| Crystal | Symmetry | Case | Theory | Remark | Result |
|---|---|---|---|---|---|
| Sb2Se2Te | R3m | sheet, thickness of 2 layers | LAK | - | calculated E_gap 0.5 eV |
| Ga3PAs2 | P3m1 | Zn substituting for Ga (next to 3 As and 1 P), 1 in 12 | PBEsol | - | ΔE_sub 0.7 eV |
| Ni6In2BiSb | Pmm2 | Ni-site Mn (MnNi) (next to 1 Bi, 2 In, 6 Ni and 2 Sb), x_Mn = 16.7% | r2SCAN | - | average DOS within approximately ±0.4 eV of the Fermi level 0.572 states/eV per atom; spin polarisation near the Fermi level -22.67 %; net magnetic moment of the simulation cell (spin only) 4.164 Bohr magnetons; maximum local spin moment 3.117 Bohr magnetons |
| ReSSe | R3m | - | rev-vdW-DF2 | - | average DOS within approximately ±0.4 eV of the Fermi level 0.651 states/eV per atom |
| antimony(III) bromide | C2/m | - | PBE0 | - | calculated E_gap 3.5 eV |
| half-Heusler TaCoSb | - | neutral Ta vacancy defect (VTa), relative to the pure elements, supercell of 24 atoms | r2SCAN | doubtful: it includes the strain energy of another functional's geometry | defect formation enthalpy ΔHf -3.0 eV |
| L12 Fe3Ni | Pm-3m | (111) face, t_film = 8.3 Å | MEAM (force field) | - | surface formation energy 2.0 J/m^2 |
| TiVO4 | Pmn2_1 | - | MACE-MPA-0 (machine-learned potential) | - | volume per atom 11 Å³/atom |